Calculated properties

According to transition-state theory on RPBE//r²SCAN+rVV10, the etch step (*CH2)2(*O)SiF + HF(g) + HF(g) → (*CH2)(*O)SiF2 + *CH3 + HF(g) (HF breaking the Si-C back bond, with a second HF as the proton's relay; CH2 in place of two of the site's O neighbours) on α-cristobalite SiO2(101) with 4.9 single silanols per nm² (1.63 nm² cell) (remark: r2SCAN+rVV10 missed its lab check on barriers) has a log10 of the rate constant (s⁻¹) from the adsorbed state at 25 °C of -30.2, a log10 of the rate constant (s⁻¹) from the adsorbed state at 250 °C of -12.0 and a log10 of the rate constant (s⁻¹) from the adsorbed state at 600 °C of -2.3. According to transition-state theory on r²SCAN+rVV10, the reaction Si2H6(g) → SiH3* + SiH3* (dissociative adsorption) at the two atoms of one dimer (bare Si and bare Si) on Br/Si(001)-(2×1), Br-covered everywhere but the reaction site (2.36 nm² slab cell) (remark: this method missed its lab check on barriers) has a log10 of the rate constant in s⁻¹ from the adsorbed state at 800 °C of 8.9 and a log10 of the rate constant in s⁻¹ from the adsorbed state at 1000 °C of 9.4.